First-principles data

We ran r²SCAN+rVV10 on the (001) surface plane of FeOCl-type ZrNBr and found that its semi-local DFT electron affinity (EA) is 4.48 eV and its VBM depth below vacuum (semi-local functional) is 6.69 eV. When the (001) surface of Ca4Bi2O [I4/mmm] is calculated with r²SCAN+rVV10, the semi-local DFT electron affinity (EA) is 2.77 eV and the VBM depth below vacuum (semi-local functional) is 3.92 eV. When the (100) surface plane of GaInHgS4 [I-4] is calculated with r²SCAN+rVV10, the semi-local DFT electron affinity (EA) is 5.29 eV and the VBM depth below vacuum (semi-local functional) is 7.06 eV. When the (0001) surface of tetradymite-type Bi2Te2Se [R-3m] is calculated with r²SCAN+rVV10, the semi-local DFT electron affinity (EA) is 4.68 eV and the VBM depth below vacuum (semi-local functional) is 5.27 eV. When the (001) surface plane of TlOBr [Pmmn] is calculated with r²SCAN+rVV10, the semi-local DFT electron affinity (EA) is 6.26 eV and the VBM depth below vacuum (semi-local functional) is 7.36 eV. When the (001) surface plane of BiAgO2 [P2_1/m] is calculated with r²SCAN+rVV10, the semi-local DFT electron affinity (EA) is 3.60 eV and the VBM depth below vacuum (semi-local functional) is 5.06 eV. We ran r²SCAN+rVV10 on the (110) surface of TlSrF5 [C2/c] and found that its semi-local DFT electron affinity (EA) is 4.74 eV and its VBM depth below vacuum (semi-local functional) is 8.33 eV. We ran r²SCAN+rVV10 on the (001) surface plane of PbAgOBr [P4/nmm] and found that its semi-local DFT electron affinity (EA) is 4.17 eV and its VBM depth below vacuum (semi-local functional) is 4.90 eV. We ran r²SCAN+rVV10 on the (001) surface plane of Pb3B2O6 [C2/m] and found that its semi-local DFT electron affinity (EA) is 2.29 eV and its VBM depth below vacuum (semi-local functional) is 5.32 eV. When the (0001) surface plane of PdNa2Cl6 [R-3] is calculated with r²SCAN+rVV10, the semi-local DFT electron affinity (EA) is 6.19 eV and the VBM depth below vacuum (semi-local functional) is 8.04 eV. When the (100) surface plane of defect chalcopyrite In2HgSe4 is calculated with r²SCAN+rVV10, the semi-local DFT electron affinity (EA) is 5.29 eV and the VBM depth below vacuum (semi-local functional) is 6.31 eV. We ran r²SCAN+rVV10 on the (010) surface plane of GaGe14VO32 [Cm] and found that its semi-local DFT electron affinity (EA) is 7.21 eV and its VBM depth below vacuum (semi-local functional) is 8.37 eV. We ran r²SCAN+rVV10 on the (011) surface plane of Tl3LiCl6 [P2_1/c] and found that its semi-local DFT electron affinity (EA) is 5.04 eV and its VBM depth below vacuum (semi-local functional) is 6.91 eV. We ran r²SCAN+rVV10 on the (0001) surface plane of TlAsO3 [R-3] and found that its semi-local DFT electron affinity (EA) is 2.37 eV and its VBM depth below vacuum (semi-local functional) is 5.15 eV. When the (01-12) surface plane of rhombohedral UCaO4 is calculated with r²SCAN+rVV10, the semi-local DFT electron affinity (EA) is 4.46 eV and the VBM depth below vacuum (semi-local functional) is 7.00 eV. We ran r²SCAN+rVV10 on the (0001) surface plane of tetradymite-type Bi2TeSe2 and found that its semi-local DFT electron affinity (EA) is 4.61 eV and its VBM depth below vacuum (semi-local functional) is 5.46 eV. When the (010) surface plane of CdNa2Cl4 [Pbam] is calculated with r²SCAN+rVV10, the semi-local DFT electron affinity (EA) is 3.29 eV and the VBM depth below vacuum (semi-local functional) is 7.65 eV.